With r2SCAN, we obtain for Al substituting for Si (site 8 of 8) in Hf3TaTi4Si8 (Pm) (12.5% Al) a density of states within about 0.4 eV of the Fermi level of 0.372 states/eV per atom. Calculations on Ti2HfN3 (No. 164) with MS2 yield a density of states within about 0.4 eV of the Fermi level of 0.371 states/eV per atom. With PBE, we obtain for the (11-20) surface plane of HgCdSSe (No. 160) (4.3 Å film) a mean distance to the nearest neighbour of 2.530 Å, a distance between the film's outermost nuclei of 2.768 Å and a shortest distance between two atoms of 2.487 Å. Calculations on Fe9MnTi2N3 (No. 164) with MACE-MPA-0 (machine-learned potential) yield a formation energy of -0.21 eV per atom. Calculations on a sheet of HfS3 with PBE yield an electron affinity of 4.82 eV. With PBE, we obtain for the (111) surface plane of NiCu3 (No. 221) (8.2 Å film) a work function of 4.72 eV. Calculations on a neutral Sc-on-Na antisite in NaScNCl (R3m) (52-atom cell, from the pure elements) with SevenNet-0 (machine-learned potential) yield a formation energy of -1.41 eV. Calculations on the (001) surface plane of europium sulfide (EuS) (No. 225) (11.4 Å film) with PBE (remark: doubtful: it includes the strain energy of another functional's geometry) yield a surface energy of 0.44 J/m². With LDA, we obtain for the (001) surface plane of bcc strontium (11.7 Å film) a work function of 2.63 eV. Measurements on Sr (fcc, Fm-3m) find a work function of 2.6 eV. With PBEsol, we obtain for a (001) film of iron disulfide (FeS2) (about 8 Å thick, with Se for the outermost S) an electron affinity of 4.42 eV. Calculations on a (110) film of scandium nitride (ScN) (about 10 Å thick) with PBEsol yield a computed smallest direct gap of 0.721 eV. With PBEsol, we obtain for a neutral oxygen vacancy (V_O) in ruthenium dioxide (RuO2) (No. 136) (24-atom cell) a density of states within about 0.4 eV of the Fermi level of 0.698 states/eV per atom. With LDA, we obtain for a sheet of ordered Hf0.5Ti0.5S2 (No. 10) (2 layers) an ionization potential of 6.18 eV. With PET-OMat-S (machine-learned potential), we obtain for ordered In0.5Ga0.5Sb (No. 156) a shear modulus (Hill average) of 20.90 GPa, a Young's modulus (Hill average) of 53.17 GPa, an elastic constant C11 of 68.31 GPa, an elastic constant C12 of 27.70 GPa, an elastic constant C13 of 19.07 GPa and an elastic constant C33 of 81.37 GPa. With rev-vdW-DF2, we obtain for a sheet of bismuth sulfide (Bi2S3) (No. 166) (1 layer) an electron affinity of 5.50 eV. Calculations on a neutral Se-on-S antisite in Hg2SSe (P3m1) (36-atom cell, from the pure elements) with SevenNet-l3i5 (machine-learned potential) yield a formation energy of -0.17 eV. Calculations on Na6SO5 (No. 143) with PBEsol yield a bulk modulus of 44 GPa. With SevenNet-0 (machine-learned potential), we obtain for a neutral tin vacancy (V_Sn) (next to 4 Sn) in ordered Sn0.5Ge0.5 (No. 156) (32-atom cell, Sn-rich) a formation energy of 0.45 eV. Calculations on MnBi2S2Te2 (R3m) with LDA yield a hole mass (harmonic mean over directions) of 0.219 m_e and a largest spin moment on one atom of 4.576 μB. Calculations on a neutral nickel vacancy (V_Ni) in L10 FeNi (32-atom cell) with HSE06 yield a net spin moment of the cell of 57.97 μB and a largest spin moment on one atom of 3.214 μB. With HSE06@PBE, we obtain for the (10-10) surface of wurtzite AlP (P63mc) (16.7 Å film) a computed band gap of 2.57 eV. Experiment gives bulk AlP (F-43m) a band gap of 2.52 eV. With PBE+D3(BJ), we obtain for SnTiSe4 (No. 10) a mean spacing of the layers of 5.822 Å. With PET-OMat-S+D3(BJ) (machine-learned potential), we obtain for InAlK2Te4 (No. 121) a bulk modulus of 21 GPa. With PET-OMAD-S (machine-learned potential), we obtain for Cd8SeSTe6 (No. 8) a bulk modulus of 43 GPa. Calculations on the (010) surface of InGaAlSb3 (Imm2) (8.9 Å film) with PBEsol yield an electron affinity of 4.07 eV. Calculations on MgZn3O4 (Pm-3m) with MACE-MPA-0 (machine-learned potential) yield an energy of mixing from MgO and ZnO in the Fm-3m structure of -5.981 meV/atom. With MACE-MPA-0 (machine-learned potential), we obtain for a neutral Cu interstitial in CaSbAsO6 (P312) (27-atom cell, from the pure elements) a formation energy of 2.29 eV. With PET-OMAD-S (machine-learned potential), we obtain for TlTiPSe5 (C2/m) a volume of 26.4 Å³ per atom. Calculations on VTiSi4 (No. 22) with PBE yield a volume of 13.5 Å³ per atom. With r2SCAN, we obtain for the (010) surface plane of PbSi2Ge3 (No. 44) (6.1 Å film) (remark: doubtful: it includes the strain energy of another functional's geometry) a surface energy of 1.07 J/m². Calculations on InBi2SbTe6 (No. 6) with PET-OMat-S+D3(BJ) (machine-learned potential) yield a lowest optical phonon at the zone centre (negative if imaginary) of 40.98 cm⁻¹. Calculations on the (001) surface of Ta (Im-3m) (11.5 Å film) with rVV10 (remark: doubtful: it includes the strain energy of another functional's geometry) yield a surface energy of 2.77 J/m². Experiment gives Ta (Im-3m) a mean surface energy of 2.5 J/m² (at the melting point).